First-principles data

Mg3MnTe4 (P-4m2), +1.5% biaxial strain in the (001) plane | DFT-PBE | volume 33.9 Å³/atom